Computed values

the reaction HCl* → Cl* + H* on Rh(111) precovered with 4.0 Cl per nm², 1.01 nm² cell; harmonic transition-state theory on r2SCAN+rVV10//rev-vdW-DF2 (remark: the same calculation in rev-vdW-DF2 missed its lab check on clean surfaces' barriers; any barrier to entering the layer is left out; the saddle is mainly another motion than the bond's breaking; the slab's lower magnetic state isn't used); log10 of the reactive uptake coefficient at 300 °C, excluding site blocking by the layer 0.0
β-Ga2O3 (space group C2/m) doped with 3.2×10²¹ cm⁻³ Tl (8.33% substitution on the Ga sublattice), ordered array of neutral impurities, 6 nearest-neighbor O, pure host's r2SCAN lattice, local symmetry Cs, spin-orbit coupling neglected; LAK on r2SCAN geometries (remark: not checked against measurements); EV(doped) − EV(undoped) with the host cores aligned -0.008 eV; unfolded weight at the valence band edge Ev 77 %; thallium character of the valence band edge 2.1 %; conduction-band shift ΔEc relative to the undoped crystal, aligned at the host cores -0.308 eV; remaining spectral weight at the bottom of the conduction band 93 %; Tl character of the CBM 17 %
romarchite (SnO), P_{Sn} defect, at the chemical-potential limit giving the lowest formation energy, Δμ(P) = -1.46 eV, Δμ(Sn) = 0 eV (elemental references); r2SCAN+rVV10 with HSE06 band edges (remark: an unsure finite-size correction; not checked against measurements); energy of formation for net charge +1 with the electron chemical potential at the VBM 2.25 eV; formation energy ΔEf with the Fermi level at the center of the bandgap 2.39 eV
host-network oxygen near the interface of a-InGaZnO4 covered by a-Al2O3, 3.2 Å into the amorphous Al2O3 from interface 1, total charge +1, reaction: O-H → H on another O, sought towards the channel's middle; r2SCAN + transition-state theory with a kT/h prefactor (remark: one path at one site in one model; not checked against measurements); log10 kf (kf in s⁻¹, ZPE-corrected) at 125 °C 4.2; log10 kf (kf in s⁻¹, ZPE-corrected) at 400 °C 8.0
amorphous InGaZnO_x (In/Ga/Zn molar ratio 1/3/2), O atom (bonded to 1 In, 2 Ga and 1 Zn at 1.87 to 2.39 Å), defect-free quenched configuration #7; r2SCAN with semicore states (remark: such values missed their lab check; a learned potential made the glass); ¹⁷O NMR quadrupolar coupling parameter C_Q 2.96 MHz
Y-doped rocksalt AlN with 50% of the cation sites substituted, unstressed, disorder represented by a single Al24Y24N48 quasirandom cell; r2SCAN+rVV10; cell volume per cation 24.56 Å^3
gas-phase reaction HN(CH3)2 + Si(OH)3(Si(OH)3) → SiH(OH)3 + Si(OH)3(N(CH3)2), second reactant: a molecular model of an oxygen vacancy, which is an Si-Si bond; surface modeled: silica; ωB97M-V//ωB97X-D3(BJ) (remark: not checked against measurements); enthalpy of the singlet transition state for step 1 of 2 relative to the separated reactants at 298 K 45.9 kJ/mol
splitting of cyclo[CH(SiCl)CHCHCHCH]* into cyclopentadienyl* and SiCl* on CsCl-type RuSi(110) with mixed Ru/Si termination; r2SCAN+rVV10//rev-vdW-DF2 (remark: not checked against measurements); ΔrE for separately adsorbed species 0.48 eV
aqueous conversion of [Ce(C2O4)2(H2O)4]⁻ (dodecahedral, doublet, ligand bound by 4 carboxyl O) to [Ce(C2O4)2(H2O)3]⁻ (capped octahedral, doublet, ligand bound by 4 carboxyl O), balanced by liquid water; ligand, in any protonation state: oxalate; r2SCAN-D4/SMD//B3LYP-D4 with no outer waters (remark: not checked against measurements; Ce's f orbital was held fixed, which can move it by several kJ/mol); standard Gibbs energy change at 25 °C 1.8 kJ/mol
clean NiAl(110), surface Ni atom (bonded to 6 Al and 4 Ni, and to Al of the adsorbate; 0.2 Å below the adsorbate-free surface's top heavy atom; one of 2 alike) beside intact adsorbed AlMe3, coverage 1.08 × 10¹⁴ cm⁻²; PBEsol ΔSCF on r2SCAN+rVV10 geometries (remark: its lab check passed, but had no case like this); Ni 2p3/2 core-level binding energy relative to EF (calibrated against one experimental peak) 852.56 eV; Ni 2p3/2 chemical shift referenced to the substrate's own Ni 2p3/2 line -0.31 eV
WC-type RuB; RPBE//rev-vdW-DF2 (remark: not checked against measurements); formation free energy at 200 °C including harmonic vibrational contributions -0.335 eV/atom; formation free energy at 300 °C including harmonic vibrational contributions -0.335 eV/atom; formation free energy at 400 °C including harmonic vibrational contributions -0.336 eV/atom
reaction Ti(CH3)(Cp)* → Ti(Cp)* + CH3* on Al-terminated Al3Ti(110); r2SCAN+rVV10//rev-vdW-DF2 (remark: this method puts whole depositions too far uphill); ΔrE for separately adsorbed species -0.28 eV
Cu (Fm-3m), Ag-C pair (Ag on Cu's site and interstitial C), 108-site supercell, 4.04 Å apart, sharing 1 host neighbour, C beside 6 Cu; r²SCAN; relaxation volume difference ΔΩ_rel (pair minus sum of isolated defects) -0.2 Å^3; maximum host-atom displacement 0.14 Å; Bader charge on Ag -0.18 e; shortest silver-copper distance 2.55 Å; off-center displacement of Ag 0.02 Å; Bader charge on C -0.93 e
reactant complex of the gas-phase reaction CH3C(O)OH + Si(O)(OSiH3)2 → Si(OH)(OSiH3)2(OC(O)(CH3)), singlet; second reactant: a molecular model of a silanone, which is an Si=O; surface modeled: silica; ωB97X-D3(BJ); H-O internuclear distance for the bond broken in going from reactants to products 1.04 Å; MBO of the H–O bond that breaks in the reaction 0.82; distance between the H and O atoms that become bonded in the reaction 3.72 Å; Mayer bond order (MBO) of the H–O bond created during the reaction 0.00; distance between the Si and O atoms that become bonded in the reaction 1.80 Å; Mayer bond order (MBO) of the Si–O bond created during the reaction 0.72
o-HfO2 (Pca2₁, polar) with 6.25% of O sites vacant and uncompensated, unstressed Hf32O60 supercell, single-domain, long axis labelled 1, positive 3 along the polarization relative to the fluorite parent phase; r²SCAN (remark: not checked against measurements); piezoelectric coefficient d33 -3.9 pm/V; piezoelectric coefficient d31 -2.3 pm/V; piezoelectric coefficient d32 -1.7 pm/V; piezoelectric coefficient d15 -1.8 pm/V; piezoelectric coefficient d24 7.2 pm/V; effective piezoelectric coefficient d33,f of a clamped film along c -5.15 pm/V
the gas-phase reaction Ru(cyclo[CHCHCHCHN])(EtCp) + Si(NH2)4 → Ru(NHSi(NH2)3)(EtCp) + cyclo[CHCHCHCHNH], second reactant: a molecular model of an amino group; surface modeled: silicon nitride; ωB97M-V//ωB97X-D3(BJ) (remark: not checked against measurements; the new group bends back onto the metal, which a surface may not allow); enthalpy of reaction at 298 K 110.6 kJ/mol; reaction free energy ΔG at 100 °C and 1 bar 104.1 kJ/mol; reaction free energy ΔG at 200 °C and 1 bar 103.2 kJ/mol; reaction free energy ΔG at 300 °C and 1 bar 102.5 kJ/mol; reaction free energy ΔG at 400 °C and 1 bar 102.0 kJ/mol
added Si atom in a-Ti38B25N37, relaxed from the largest voids, site-averaged; PBEsol on r2SCAN geometries (remark: not checked against measurements; a learned potential made the glass); solution energy referenced to bulk Si 0.47 eV
hydroxylated m-HfO2(-111) slab with 2.3 singly coordinated and 2.3 bridge-bonded OH groups per nm² of surface, C atom (in C9H24HfN3O3; bonded to 3 H and N; one of 3 alike) of the adsorbed product of the step O-Hf(NEtMe)3* + O3 → O-Hf(NEtMe)2(NMeCHMe-OOOH)* (earlier: Hf(NEtMe)4 binds at O-H and loses NEtMe as HNEtMe), coverage 0.76 × 10¹⁴ cm⁻²; r2SCAN ΔSCF on r2SCAN+rVV10 geometries (remark: its lab check passed, but had no case like this; the product may have lower forms); binding energy Eb of the carbon 1s level with respect to the vacuum level of the surface without adsorbates (calibrated to one measured line) 290.80 eV
Pca2₁ Hf0.5Zr0.5O2, (101) thin film under +2% biaxial strain, one quasirandom Hf16Zr16O64 supercell; r2SCAN+rVV10; mass density 8.087 g cm⁻³; effective polar phonon frequency 288 1/cm
hydroxylated α-Al2O3 substrate, (0001) face, bridging OH site density 15.3 nm⁻², reaction O-H* + MoF6 → O-MoF5* + HF (first ligand exchange), A = 1.37 nm² per surface cell; RPBE//r2SCAN+rVV10 (remark: r2SCAN+rVV10 missed its lab check on barriers); energy barrier measured from an intermediate -0.07 eV; TS energy vs. separated reactants 0.83 eV; reverse barrier height with respect to an intermediate 0.69 eV; energetic span of the reaction path, desorption included (largest rise from any state to a later one) 0.83 eV
the gas-phase dissociative ionization e⁻ + CF3SH → CF3S⁺ (rearranged) + H + 2 e⁻, parent molecule: trifluoromethanethiol; ωB97M-V//ωB97X-D3(BJ) (remark: not checked against measurements); thermodynamic threshold energy at 0 K 13.15 eV
MoP (P-6m2), free-standing 4.93 nm thick (0001) film, 31 atomic layers, both faces Mo-terminated; r²SCAN (remark: not checked against measurements); excess energy with respect to bulk at 0 K with metallic molybdenum as the reference for surplus atoms 0.122 eV/atom; excess energy per unit nominal surface area at 0 K with metallic molybdenum as the reference for surplus atoms 3.33 J m-2
thermal ALD of Mo on Mo(110) from MoH2(EtCp)2, then NH3, then H2, doses: 10 Pa for 2 s then 100 Pa for 10 s then 100 Pa for 10 s, with 5 s purges; a mean-field microkinetic model on r2SCAN+rVV10//rev-vdW-DF2 (worse than guessing on published processes) (remark: this model missed its lab check; the precursor already loosens a ligand as it lands; the model has no sink for the precursor's carbon, so any that stays limits growth; no growth of Mo, with solid C favoured; that may be false, as this functional puts deposition too far uphill); net Mo gain per ALD cycle at a substrate temperature of 300 °C 0.00 atoms/nm²
amorphous phase of TiO2, reaction Ti-O + H2 → Ti-H + H-O of one molecule with one Ti-O bond, unreacted molecule adjacent to a 1.87 Å bond picked for a low-energy TS, target Ti 5-fold coordinated by O, leaving O 3-fold by Ti at 101° and 124° to the bond; r2SCAN+rVV10 (remark: a learned potential made the glass; other bonds change too); QTAIM charge of the attacked Ti center 2.27 e; Bader charge of the leaving oxygen -1.17 e; AIM charge on the attacking hydrogen atom from the reactant molecule -0.01 e; QTAIM charge of the transferred H atom 0.01 e
rearranged form of amorphous SiO2 with F, one impact of a neutral 25 eV Ar atom, incident along the normal, on a line that passes 0.56 Å from F 1.4 Å below the top and 0.92 Å from Si 2.3 Å below the top, slab at 0 K, at the moment of the greatest force on the projectile; r2SCAN molecular dynamics (remark: one trajectory, not a mean; a learned potential made the glass); force felt by the impacting particle 26.9 eV/Å; d(projectile–nearest F) 1.61 Å; signed depth of the projectile from the uppermost host atom (positive downward) 0.12 Å
YNi4B (P6/mmm), r2SCAN structure; HSE06; ballistic conductance per unit area across the (0001) plane 0.600 ×10¹⁵ S/m²; ballistic conductance per unit area across the (10-10) plane 0.292 ×10¹⁵ S/m²; ballistic conductance per unit area across the (11-20) plane 0.297 ×10¹⁵ S/m²; ballistic conductance per unit area across the (10-11) plane 0.438 ×10¹⁵ S/m²
crystalline germanium (Fd-3m) with 3.4×10²⁰ cm⁻³ of phosphorus impurities occupying 0.781% of the lattice sites, non-SOC calculation, ordered array of neutral impurities, host at its undoped r2SCAN lattice constants, conduction band edge defined at L; LAK on r2SCAN geometries (remark: not checked against measurements; the mass is rough, as the band is strongly mixed); band velocity renormalization v/v_undoped at the Fermi surface (corrected for Brillouin-zone folding) 0.94
amorphous InGaZnO_x (In/Ga/Zn molar ratio 1/3/6), O atom (bonded to 2 In, 1 Ga and 1 Zn; 3.51 Å from the defect) at an O vacancy (charge +2; the missing O was bonded to 1 Ga and 3 Zn; nearest metals Zn at 2.1 Å, Zn at 2.4 Å, Ga at 2.5 Å, Ga at 2.9 Å and Zn at 3.2 Å); HSE06 on r2SCAN geometries (remark: such values missed their lab check; a learned potential made the glass; the structure isn't a minimum in HSE06; includes a lasting rearrangement of the glass); ¹⁷O NMR quadrupolar coupling parameter C_Q -2.23 MHz
bare W(110) surface, ethanethiol adsorbed, A = 1.13 nm² per cell; transition-state theory on rev-vdW-DF2//r2SCAN+rVV10 (remark: this method missed its lab check on desorption); Arrhenius activation energy of molecular desorption at 250 °C 1.65 eV; log10 of the rate constant for non-dissociative desorption in s⁻¹ at 150 °C -2.2; log10 of the rate constant for non-dissociative desorption in s⁻¹ at 250 °C 1.6; log10 of the rate constant for non-dissociative desorption in s⁻¹ at 350 °C 4.1; log10 of the rate constant for non-dissociative desorption in s⁻¹ at 450 °C 5.9
HfCl4 adsorbed on bare β-Ga2O3(010), coverage 0.73 per nm², reacted: split into HfCl3 (on Ga and O) and Cl (on Ga), 1 Hf-Cl bond opened; ωB97M-V//r2SCAN+rVV10 (remark: not checked against measurements; the surface is metastable, as it has a lower form; other products may be lower); reactive chemisorption energy, gas-phase reference (negative = exothermic) -4.57 eV
AlN(10-10), with one NH2 on each top Al and one H on each top N, after adsorbing 4.3 HCl per nm², removal of one surface atom as NH3(g), surface area of 0.93 nm² per cell; r2SCAN+rVV10 (remark: not checked against measurements; an upper bound); lowest-energy removal cost among the sites examined, any ligands taken off the surface 0.98 eV
the reaction Mo(CO)* → Mo* + CO* on Si-terminated Mo5Si3(110); rev-vdW-DF2 (remark: this method missed its lab check); transition-state energy relative to the adsorbed reactant 1.43 eV